DFT results

## hexagonal MoS$_2$Se$_2$V in P-6m2, No. 187, fixed MoReS$_2$Se$_2$ cell
PBE+D3(BJ) results
DOS within ~0.2 eV of E$_F$: 0.417 states/eV per atom
spin polarization near E$_F$: -48.83 %
maximum local spin moment: 0.675 Bohr magnetons

## monoclinic nickel cobalt sulphide in C2/m, No. 12
PBE results
E$_f$: -0.4 eV per atom

## cubic CdGa$_4$MgO$_8$ in F-43m, No. 216
SevenNet-0+D3(BJ) (machine-learned potential) results
longitudinal wave speed c$_L$ in a polycrystal: 6.510 km/s
polycrystalline transverse sound velocity: 3.114 km/s
Debye characteristic temperature from elastic data: 466.1 K

## TiPtSi2 in Pm, +2% uniaxial strain along [100]
PET-OMAD-S (machine-learned potential) results
E$_{strained}$ − E$_{unstrained}$: 2.175 meV atom⁻¹
σ$_{uniaxial}$ (tensile > 0): 1.884 GPa

## orthorhombic Ga$_2$InSb$_3$ in Imm2, No. 44
LAK results
remark: doubtful: it includes the strain energy of another functional's geometry
E$_f$: -0.3 eV per atom

## rhombohedral MgO$_5$Zn$_4$ in R3m, No. 160, -2.25% biaxial strain parallel to (0001)
rigid-ion Morse (force field) results
E$_{strained}$ − E$_{unstrained}$: 9.466 meV atom⁻¹
average in-plane stress (tensile positive): -5.869 GPa

## tetragonal PbSeSnTe in P4/mmm, No. 123, +2% uniaxial deformation along [110], cell otherwise fixed
PET-MAD-S 1.6 (machine-learned potential) results
E$_{strained}$ − E$_{unstrained}$: 3.869 meV atom⁻¹
σ$_{uniaxial}$ (tensile > 0): 1.919 GPa

## orthorhombic C$_3$Si$_7$ in Imm2, No. 44
LDA results
DOS within ~0.2 eV of E$_F$: 0.181 states/eV per atom

## rhombohedral PtS$_2$SiZn$_3$ in R-3m, No. 166
PET-OMat-S (machine-learned potential) results
E$_f$: 0.1 eV per atom

## orthorhombic CoMnNiPd in Pmm2, No. 25, +2% biaxial strain parallel to (010)
PBE results
V/N: 13 Å3/atom

## trigonal Cu$_3$In$_4$Ni$_5$ in P3m1, No. 156
PBEsol results
E$_f$: 0.0 eV per atom

## hexagonal Mo$_3$N$_4$W in P-6m2, No. 187, -4.5% uniaxial deformation along [0001], cell otherwise fixed
PBEsol results
DOS within ~0.2 eV of E$_F$: 0.353 states/eV per atom
E$_{strained}$ − E$_{unstrained}$: 56.32 meV atom⁻¹
σ$_{uniaxial}$ (tensile > 0): -41.45 GPa

## hexagonal AuGeLu in P6$_3$mc, No. 186
SCAN results
remark: doubtful
DOS within ~0.2 eV of E$_F$: 0.114 states/eV per atom

## tetragonal Hf$_2$Pd in I4/mmm, No. 139
r2SCAN+rVV10 results
calculated band gap: 0.0 eV

## orthorhombic GeO$_8$SiZr$_2$ in Pmmm, No. 47
MACE-MPA-0 (machine-learned potential) results
E$_f$: -2.7 eV per atom

## FeB-type titanium monosilicide, uniaxial strain ∥ [001]: +3%
PBE results
wavenumber of the lowest-lying optical phonon at the Brillouin zone centre (negative if imaginary): 157.4 cm⁻¹